First-principles data

| Compound | System | Method | Remark | Result |
|---|---|---|---|---|
| CaMgSi2O6 in the amorphous state | reaction Ca-O + H2 → Ca-H + H-O of one molecule with one Ca-O bond, at one 2.36 Å bond picked as typical, with the attacked Ca bonded to 6 O, and the leaving O to 1 Si, 1 Mg and 1 Ca at angles of 104° and 129° to the bond | PBE0-D3(BJ) on r2SCAN+rVV10 geometries | a learned potential made the glass; the attacked bond doesn't fully break | theoretical Γ-point band gap of the cell at the transition state 4.96 eV; theoretical cell bandgap at the Γ point after the reaction 5.24 eV |
| InGaZnO4 in the amorphous state | reaction Ga-O + CH3OH → Ga-OCH3 + H-O of one molecule with one Ga-O bond, at one 2.01 Å bond picked as typical, with the attacked Ga bonded to 5 O, and the leaving O to 2 Ga and 2 Zn at angles of 89°, 106° and 126° to the bond | r2SCAN+rVV10 | a learned potential made the glass | theoretical Eg (Γ point, unreacted cell without the molecule) 1.49 eV |
| MgSiO3 in the amorphous state | reaction Mg-O + HCl → Mg-Cl + H-O of one molecule with one Mg-O bond, at one 2.1 Å bond picked as typical, with the attacked Mg bonded to 5 O, and the leaving O to 1 Si and 3 Mg at angles of 89°, 94° and 141° to the bond | PBE0-D3(BJ) on r2SCAN+rVV10 geometries | a learned potential made the glass | theoretical Eg (Γ point, unreacted cell without the molecule) 6.18 eV |
| amorphous Zn2SiO4 | reaction Zn-O + HCl → Zn-Cl + H-O of one molecule with one Zn-O bond, at one 3.36 Å bond picked for a low transition state, with the attacked Zn bonded to 3 O, and the leaving O to 1 Si and 2 Zn at angles of 64°, 113° and 139° to the bond | PBE0-D3(BJ) on r2SCAN+rVV10 geometries | a learned potential made the glass | theoretical Eg (Γ point, unreacted cell without the molecule) 4.80 eV |
| organosilicate glass (SiCOH) with CH2 as a quarter of its bridges (modelled as Si32C16O48H32) | reaction Si-O + CH3OH → Si-OCH3 + H-O of one molecule with one Si-O bond, at one 1.62 Å bond picked as typical, with the attacked Si bonded to 3 O and 1 C, and the leaving O to 2 Si at an angle of 133° to the bond | r2SCAN+rVV10 | the glass is a bond-switching model; the highest of 2 saddles | theoretical Γ-point band gap of the cell at the transition state 5.53 eV |
| GeSe in the amorphous state | reaction Ge-Se + CH3OH → Ge-OCH3 + H-Se of one molecule with one Ge-Se bond, at one 2.4 Å bond picked as typical, with the attacked Ge bonded to 2 Se and 2 Ge, and the leaving Se to 2 Ge at an angle of 96° to the bond | PBE0-D3(BJ) on r2SCAN+rVV10 geometries | a learned potential made the glass; the search may have missed a lower form | theoretical cell bandgap at the Γ point after the reaction 1.85 eV |
| As2Se3 in the amorphous state | reaction As-As + H2 → As-H + H-As of one molecule with one As-As bond, at one 2.54 Å bond picked as typical, with the attacked As bonded to 2 Se and 1 As, and the leaving As to 2 Se and 1 As at angles of 86° and 96° to the bond | r2SCAN+rVV10 | a learned potential made the glass | theoretical Eg (Γ point, unreacted cell without the molecule) 1.40 eV; theoretical Eg(Γ) of the cell in the reactant complex 1.39 eV; theoretical Γ-point band gap of the cell at the transition state 1.28 eV; theoretical cell bandgap at the Γ point after the reaction 1.45 eV |
| amorphous In2O3 | reaction In-O + H2S → In-SH + H-O of one molecule with one In-O bond, at one 2.32 Å bond picked for a low product, with the attacked In bonded to 5 O, and the leaving O to 4 In at angles of 90°, 105° and 135° to the bond | PBE0-D3(BJ) on r2SCAN+rVV10 geometries | a learned potential made the glass; the molecule falls apart with no barrier | theoretical cell bandgap at the Γ point after the reaction 2.52 eV |
| GeSe2 in the amorphous state | reaction Ge-Se + H2S → Ge-SH + H-Se of one molecule with one Ge-Se bond, at one 2.39 Å bond picked as typical, with the attacked Ge bonded to 4 Se, and the leaving Se to 2 Ge at an angle of 80° to the bond | r2SCAN+rVV10 | a learned potential made the glass | theoretical Eg (Γ point, unreacted cell without the molecule) 1.28 eV; theoretical Eg(Γ) of the cell in the reactant complex 1.25 eV; theoretical Γ-point band gap of the cell at the transition state 1.23 eV; theoretical cell bandgap at the Γ point after the reaction 1.19 eV |
| AlN in the amorphous state | reaction Al-N + H2S → Al-SH + H-N of one molecule with one Al-N bond, at one 1.87 Å bond picked as typical, with the attacked Al bonded to 4 N, and the leaving N to 3 Al at angles of 110° and 114° to the bond | PBE0-D3(BJ) on r2SCAN+rVV10 geometries | a learned potential made the glass | theoretical Eg (Γ point, unreacted cell without the molecule) 4.45 eV |
| Y2O3 in the amorphous state | reaction Y-O + H2 → Y-H + H-O of one molecule with one Y-O bond, at one 2.49 Å bond picked as typical, with the attacked Y bonded to 5 O, and the leaving O to 4 Y at angles of 102°, 114° and 115° to the bond | r2SCAN+rVV10 | a learned potential made the glass; the molecule falls apart with no barrier | theoretical cell bandgap at the Γ point after the reaction 4.15 eV |
| amorphous HfSiO4 | reaction Hf-O + CH3OH → Hf-OCH3 + H-O of one molecule with one Hf-O bond, at one 2.19 Å bond picked as typical, with the attacked Hf bonded to 7 O, and the leaving O to 1 Si and 2 Hf at angles of 87° and 136° to the bond | r2SCAN+rVV10 | a learned potential made the glass | theoretical Eg (Γ point, unreacted cell without the molecule) 4.79 eV; theoretical Eg(Γ) of the cell in the reactant complex 4.84 eV |
| La2Si2O7 in the amorphous state | reaction Si-O + H2 → Si-H + H-O of one molecule with one Si-O bond, at one 1.61 Å bond picked as typical, with the attacked Si bonded to 4 O, and the leaving O to 1 Si and 2 La at angles of 95° and 139° to the bond | PBE0-D3(BJ) on r2SCAN+rVV10 geometries | a learned potential made the glass | theoretical Eg (Γ point, unreacted cell without the molecule) 6.96 eV; theoretical Eg(Γ) of the cell in the reactant complex 6.97 eV |
| MgAl2O4 in the amorphous state | reaction Al-O + HF → Al-F + H-O of one molecule with one Al-O bond, at one 1.76 Å bond picked for a low transition state, with the attacked Al bonded to 4 O, and the leaving O to 2 Al and 1 Mg at angles of 109° and 151° to the bond | PBE0-D3(BJ) on r2SCAN+rVV10 geometries | a learned potential made the glass | theoretical Eg (Γ point, unreacted cell without the molecule) 6.06 eV; theoretical Eg(Γ) of the cell in the reactant complex 6.17 eV |
| Nb2O5 in the amorphous state | reaction Nb-O + NH3 → Nb-NH2 + H-O of one molecule with one Nb-O bond, at one 1.86 Å bond picked for a low product, with the attacked Nb bonded to 5 O, and the leaving O to 2 Nb at an angle of 110° to the bond | PBE0-D3(BJ) on r2SCAN+rVV10 geometries | a learned potential made the glass; the attacked bond doesn't fully break | theoretical Γ-point band gap of the cell at the transition state 4.82 eV; theoretical cell bandgap at the Γ point after the reaction 4.80 eV |
| GeS2 in the amorphous state | reaction Ge-S + HBr → Ge-Br + H-S of one molecule with one Ge-S bond, at one 2.21 Å bond picked as typical, with the attacked Ge bonded to 4 S, and the leaving S to 2 Ge at an angle of 98° to the bond | PBE0-D3(BJ) on r2SCAN+rVV10 geometries | a learned potential made the glass | theoretical Eg (Γ point, unreacted cell without the molecule) 2.79 eV; theoretical Eg(Γ) of the cell in the reactant complex 2.72 eV; theoretical cell bandgap at the Γ point after the reaction 2.69 eV |
| non-crystalline SiCN hydrogenated to 21 at.% H (cell formula Si46N32C26H28) | reaction Si-C + HCl → Si-Cl + H-C of one molecule with one Si-C bond, at one 1.96 Å bond picked for a low transition state and as typical, with the attacked Si bonded to 2 N and 2 C, and the leaving C to 1 H and 3 Si at angles of 106°, 114° and 120° to the bond | PBE0-D3(BJ) on r2SCAN+rVV10 geometries | the glass is a bond-switching model; this glass's gap and easiest reactions may be those of defects | theoretical Eg (Γ point, unreacted cell without the molecule) 3.19 eV; theoretical Eg(Γ) of the cell in the reactant complex 3.17 eV; theoretical Γ-point band gap of the cell at the transition state 3.18 eV; theoretical cell bandgap at the Γ point after the reaction 3.13 eV |
| Ga2O3 in the amorphous state | reaction Ga-O + HF → Ga-F + H-O of one molecule with one Ga-O bond, at one 1.84 Å bond picked as typical, with the attacked Ga bonded to 5 O, and the leaving O to 3 Ga at angles of 99° and 129° to the bond | PBE0-D3(BJ) on r2SCAN+rVV10 geometries | a learned potential made the glass | theoretical Eg (Γ point, unreacted cell without the molecule) 4.38 eV; theoretical Eg(Γ) of the cell in the reactant complex 4.38 eV |